tin disulfide (Fdd2) by HSE06, with r²SCAN's spin-orbit correction → theoretical band gap energy Eg of the photodiode material 3.17 eV